Q: What does HSE06 on r2SCAN geometries give for an O atom (bonded to 3 Ga; 3.40 Å from the defect) at interstitial H (charge -1; as H on metal; nearest metals Ga at 1.7 Å, In at 1.8 Å, Ga at 2.3 Å, In at 2.8 Å and Ga at 3.6 Å) in amorphous In-Ga-O with In:Ga = 1:5 (remark: such values missed their lab check; a learned potential made the glass; usually not the lowest form at this charge)?
A: The ¹⁷O quadrupolar coupling constant C_Q is 6.22 MHz.

Q: What does harmonic transition-state theory on rev-vdW-DF2 give for the reaction Mo((CH3)3CN)2Cl2* → Mo((CH3)3CN)2Cl* + Cl* on Mo(110) precovered with 3.4 C2H5 per nm² (slab cell with a surface area of 1.75 nm²) (remark: this method missed its lab check on clean surfaces' barriers; the saddle has no imaginary mode on a rigid slab; may be too fast, as any rise to the separated fragments isn't counted)?
A: The log₁₀ of the reaction probability per gas-surface collision at 300 °C, without blocking by the layer is 0.0.

Task: estimate the r²SCAN result for oxygen at the phosphorus position paired with magnesium at the gallium position (O_P–Mg_Ga) in zincblende gallium phosphide (charge -1, Cs symmetry, local vibrational mode: the 3rd highest of 3, in a phonon gap) (remark: its lab check passed, but had no case like this).
Answer: harmonic vibrational frequency 282 cm-1, harmonic wavenumber for a supercell of 64 lattice sites with single-k-point sampling 281 cm-1, ¹⁸O-labelled mode wavenumber in the harmonic approximation (label replacing the ¹⁶O of the defect) 281 cm-1 and harmonic mode frequency ω (defect Mg as ²⁶Mg instead of ²⁴Mg) 279 cm-1

Q: What does RPBE//rev-vdW-DF2 give for the reaction Ni(iPr-amd)2* → Ni(iPr-amd)* + iPr-amd* on Al/Ni-terminated NiAl(110) precovered with 12.2 Al per nm² (1.64 nm² cell, iPr-amd: N,N'-diisopropylacetamidinate) (remark: the surface itself rearranges; the saddle has no imaginary mode on a rigid slab)?
A: The activation barrier relative to the adsorbed reactant is 0.26 eV.

Task: estimate the HSE06 on r2SCAN geometries result for an O atom (bonded to 3 Ga; 3.84 Å from the defect) at an O vacancy holding one H (charge +1; as H on metal; the missing O was bonded to 3 Ga; nearest metals Ga at 1.9 Å, Ga at 2.2 Å, Ga at 2.6 Å, Ga at 2.7 Å and Ga at 2.9 Å) in amorphous Ga2O3 (remark: such values missed their lab check; a learned potential made the glass).
Answer: ¹⁷O quadrupolar coupling constant C_Q 5.43 MHz

Q: What does DFT-LDA give for a bilayer of SnSSe (Se-Sn-S from the bottom) on ZrSe2 in AbC AcB stacking (sites lettered from the bottom, anions in capitals, strained to a common lattice) (remark: not checked against measurements)?
A: The interlayer separation measured between the facing planes of atoms is 2.820 Å, the electrostatic potential step Δφ across the slab (vacuum above minus below) is -170.2 mV, the interlayer shear mode (SM) frequency for rigid layers is 19.2 cm-1 and the rigid-layer breathing mode frequency is 36.3 cm-1.

Task: estimate the HSE06 (partly with r2SCAN force constants) + T-matrix result for zirconium at the aluminum position (Zr_Al) in sapphire (alumina) (charge state q = 0, spin S = 1/2) (remark: not checked against measurements; leaves out scattering by the defect's spin or reorientation).
Answer: f_res,min from the phonon scattering phase shifts, sharp or broad resonance 4.2 THz

Q: What does r2SCAN+rVV10 give for a bilayer of α-In2Se3-type In2S3 (fourfold side up) on α-In2Se3-type In2S3 (fourfold side down) sliding from AbBcA BaCcB to AbBcA CbAaC stacking (+4% equibiaxial strain, bottom-up stacking notation, uppercase anions) (remark: not checked against measurements)?
A: The shear domain-wall energy per unit length in the FK model is 0.785 eV/nm, the E_DW (tensile wall, FK model) is 1.411 eV/nm and the tensile domain-wall width w from the Frenkel-Kontorova (FK) model is 5.11 nm.